{"formula": "TiNi₅", "sg": "C2/m", "xc": "r2SCAN+rVV10", "remark": "doubtful: it includes the strain energy of another functional's geometry", "formation energy per atom [eV per atom]": -0.25}
{"formula": "TaSiC₂", "sg": "Pmm2", "xc": "rev-vdW-DF2", "formation energy per atom [eV per atom]": 0.45}
{"formula": "RbZn2I5", "sg": "C2", "xc": "AM05", "formation energy per atom [eV per atom]": -0.91}
{"formula": "CoPd2Ni9", "sg": "P4/mmm", "xc": "PBEsol", "formation energy per atom [eV per atom]": 0.02}
{"formula": "diantimony trioxide (Sb₂O₃)", "sg": "P2₁/c", "observed": "Sb2O3 (phase not stated): formation enthalpy -708.8 kJ/mol (298 K)", "xc": "rev-vdW-DF2", "formation energy per atom [eV per atom]": -1.46}
{"formula": "Hf₂NbSe₆", "sg": "C2/m", "xc": "vdW-DF", "remark": "doubtful: it includes the strain energy of another functional's geometry", "formation energy per atom [eV per atom]": -1.13}
{"formula": "Mn3Al2Si", "sg": "Cmmm", "xc": "r2SCAN", "formation energy per atom [eV per atom]": -0.31}
{"formula": "PbSnS3", "sg": "P4/mbm", "xc": "PBEsol", "formation energy per atom [eV per atom]": -0.28}
{"formula": "Ag5Cu3", "sg": "P4/mmm", "xc": "AM05", "remark": "doubtful: it includes the strain energy of another functional's geometry", "formation energy per atom [eV per atom]": 0.05}
{"formula": "Sn4Cd4SeSTe6", "sg": "P-1", "xc": "r2SCAN", "formation energy per atom [eV per atom]": -0.37}
{"formula": "HfTiZr4Si4", "sg": "P4/m", "xc": "PET-OMat-S (machine-learned potential)", "formation energy per atom [eV per atom]": -0.86}
{"formula": "Ca₂LaTaO₆", "sg": "R3̄", "xc": "PBEsol", "formation energy per atom [eV per atom]": -3.19}
{"formula": "CoPdNiSi₆", "sg": "P3m1", "xc": "MACE-MPA-0 (machine-learned potential)", "formation energy per atom [eV per atom]": -0.34}
{"formula": "Ti₄Rh₄Bi₃As", "sg": "P4̄3m", "xc": "r2SCAN", "formation energy per atom [eV per atom]": -0.68}
{"formula": "ZrTeSe₂", "sg": "Pm", "xc": "r2SCAN+D3(BJ)", "formation energy per atom [eV per atom]": -1.08}
{"formula": "Au₃AgPb₄", "sg": "R3m", "xc": "SevenNet-l3i5 (machine-learned potential)", "formation energy per atom [eV per atom]": -0.03}
{"formula": "Tm₂PdPtP₂", "sg": "P4̄m2", "xc": "PET-OMat-S (machine-learned potential)", "formation energy per atom [eV per atom]": -1.07}
{"formula": "V2CrC2", "sg": "Cmc21", "xc": "r2SCAN", "formation energy per atom [eV per atom]": -0.40}
{"formula": "Sc₆CuAuAl₄", "sg": "I4/mmm", "xc": "optB88-vdW", "remark": "doubtful: it includes the strain energy of another functional's geometry", "formation energy per atom [eV per atom]": -0.51}
{"formula": "K2AlInSb2", "sg": "Cm", "xc": "mBEEF", "formation energy per atom [eV per atom]": -0.43}
{"formula": "Ga₅Al₂P₅Sb₂", "sg": "R3m", "xc": "PBEsol", "formation energy per atom [eV per atom]": -0.28}
{"formula": "Eu₄Pd₅P₅", "sg": "Cmcm", "xc": "PBE+U", "formation energy per atom [eV per atom]": -0.98}
{"formula": "LiGaCl₃Br", "sg": "P1", "xc": "PBEsol", "formation energy per atom [eV per atom]": -1.37}
{"formula": "ZrRuCoMg", "sg": "F-43m", "xc": "MACE-MPA-0 (machine-learned potential)", "formation energy per atom [eV per atom]": -0.24}
{"formula": "Ru₂CoSi", "sg": "F4̄3m", "xc": "optPBE-vdW", "formation energy per atom [eV per atom]": 0.08}
{"formula": "ZrFeRhGa", "sg": "F-43m", "xc": "PBEsol", "formation energy per atom [eV per atom]": -0.61}
{"formula": "RuBC", "sg": "P2₁/m", "xc": "mBEEF", "remark": "doubtful: it includes the strain energy of another functional's geometry", "formation energy per atom [eV per atom]": 0.38}
{"formula": "WNb₂Co", "sg": "R3̄m", "xc": "r2SCAN", "formation energy per atom [eV per atom]": 0.36}
{"formula": "LaFeIrSi2", "sg": "F222", "case": "F222 order", "xc": "optB88-vdW", "remark": "doubtful: it includes the strain energy of another functional's geometry", "formation energy per atom [eV per atom]": -0.79}
{"formula": "InB2N3", "sg": "P63/m", "xc": "HSE06", "remark": "doubtful: it includes the strain energy of another functional's geometry", "formation energy per atom [eV per atom]": -0.53}
{"formula": "Mn₇Fe", "sg": "Fm3̄m", "xc": "RPA@PBEsol", "remark": "doubtful: it includes the strain energy of another functional's geometry", "formation energy per atom [eV per atom]": 0.08}
{"formula": "Co₂Ag₂CuNi", "sg": "C2/m", "xc": "HSE06", "remark": "doubtful: it includes the strain energy of another functional's geometry", "formation energy per atom [eV per atom]": 0.13}